Calculated properties

the (100) WMoC surface (Pca2$_1$, #29) (t$_{film}$ = 12.1 Å) was studied in PBEsol, where its electron work function equals 4.31 eV.
A (110) film of LaY3In2 (about 9 Å thick ({10-10} on the underlying hexagonal axes), with Al for the outermost In) was studied in HSEsol, where its electron work function equals 3.53 eV.
the (001) CuIn$_4$ surface (P4/nbm, #125) (t$_{film}$ = 11.5 Å) was studied in HSE06, where its electron work function equals 3.84 eV.
Bi$_{Te}$ (next to 3 Hf) in a sheet of Hf$_3$TiTe$_8$ (1/24 substitution) was studied in PBEsol, where its electron work function equals 4.77 eV.
the (111) Ti$_6$Al$_2$C surface (Fm-3m, #225) (t$_{film}$ = 18.9 Å) was studied in rev-vdW-DF2, where its electron work function equals 4.48 eV.
Within HSEsol, a (100) film of NiAu2In (about 8 Å thick ({110} on the underlying tetragonal axes), with Al for the outermost In) (remark: doubtful) is found to have an electron work function of 4.82 eV.
Bi substituting for Se (next to 1 Sn and 2 Ta) in a sheet of TaSnSSe3 (8.33% Bi) was studied in HSE06 (remark: doubtful), where its electron work function equals 5.35 eV.
Within r2SCAN, the (111) surface of Sc6Ga2N (Fm-3m) (5.0 Å film) is found to have an electron work function of 3.97 eV.
The (101) surface of YAu4Sn (P4/mmm) (13.5 Å film) was studied in PBEsol, where its electron work function equals 4.60 eV.
Within r2SCAN+SOC, Cl$_{S}$ (site 1 of 3) in a sheet of TaWS$_3$Se (1/18 substitution) (remark: doubtful) is found to have an electron work function of 5.55 eV.
A slab model of the (10-10) surface of Ta$_2$NbP$_3$ (t$_{film}$ ≈ 10 Å, surface ∥ parent {11-20}_hex) was studied in HSE06, where its electron work function equals 4.04 eV.
The (110) surface of Cu8As (I4/mmm) (10.8 Å film) was studied in PBEsol, where its electron work function equals 4.74 eV.
the (100) Ti$_3$TaW$_4$ surface (Cmm2, #35) (t$_{film}$ = 7.9 Å) was studied in HSE06, where its electron work function equals 3.81 eV.
Within LDA, the (010) TaIr$_5$ surface (Cmmm, #65) (t$_{film}$ = 5.8 Å) is found to have an electron work function of 4.77 eV.
the (001) Mg$_5$In$_6$Ga surface (Immm, #71) (t$_{film}$ = 20.2 Å) was studied in PBEsol, where its electron work function equals 3.95 eV.
Within BEEF-vdW, the (0001) surface of Mg2In7 (P-31m) (14.6 Å film) (remark: doubtful: the k-mesh, or the interpolation on it, may be too coarse) is found to have an electron work function of 4.22 eV.
the (110) Ba$_5$AgZn$_4$ surface (P4/mmm, #123) (t$_{film}$ = 8.5 Å) was studied in PBEsol, where its electron work function equals 2.54 eV.
Within LDA, neutral Va$_{Hf}$ in a sheet of HfVS$_2$Se$_2$ (36-site supercell) is found to have an electron work function of 5.76 eV.
Within PBEsol, the (101) Sc$_3$Ir$_2$Ni surface (P4/mmm, #123) (t$_{film}$ = 9.0 Å) is found to have an electron work function of 3.44 eV.
Within r2SCAN, the (10-11) Ir$_2$Pd$_3$ surface (R-3m, #166) (t$_{film}$ = 7.1 Å) is found to have an electron work function of 5.06 eV.
the (110) RuNi$_4$Al$_5$ surface (P4/mmm, #123) (t$_{film}$ = 8.2 Å) was studied in PBEsol, where its electron work function equals 4.83 eV.
the (001) Co$_2$Ni surface (I4$_1$/amd, #141) (t$_{film}$ = 5.2 Å) was studied in r2SCAN, where its electron work function equals 4.57 eV.
Within r2SCAN+SOC, the (10-10) Ti$_2$Rh$_3$Cu surface (P-3m1, #164) (t$_{film}$ = 7.4 Å) is found to have an electron work function of 4.09 eV.
The (100) surface of YRu2CP (Cmcm) (7.5 Å film) was studied in HSE03, where its electron work function equals 4.05 eV.
Within PBEsol, the (001) Zr$_4$In$_2$N surface (I4$_1$/amd, #141) (t$_{film}$ = 13.8 Å) is found to have an electron work function of 3.81 eV.
Within PBEsol, the (110) surface of WCu4Al3 (P4/mmm) (9.7 Å film) is found to have an electron work function of 4.48 eV.
A slab model of the (100) surface of WAgCu (t ≈ 11 Å, outermost Ag atoms replaced with Au) was studied in AM05, where its electron work function equals 4.27 eV.
the (0001) Ag$_3$Ga$_2$ surface (R-3, #148) (t$_{film}$ = 10.7 Å) was studied in HISS, where its electron work function equals 4.00 eV.
Within HSE06, the (11-20) Co$_2$PdNi surface (P-6m2, #187) (t$_{film}$ = 5.1 Å) (remark: doubtful: the cells may be in different spin or electronic states, so their differences needn't come from the stated change) is found to have an electron work function of 4.35 eV.
the (10-10) Sc$_3$AgAl$_3$Ge$_2$ surface (P-62m, #189) (t$_{film}$ = 17.5 Å) was studied in vdW-DF3-opt2, where its electron work function equals 3.53 eV.
Within HISS, the (11-20) ZrAuCu surface (P-6m2, #187) (t$_{film}$ = 6.7 Å) is found to have an electron work function of 4.34 eV.
Within mBEEF, a slab model of the (0001) surface of Mn$_3$Fe (~12 Å thick ({0001} of the parent hexagonal lattice), outermost Fe replaced by Sn) is found to have an electron work function of 4.47 eV.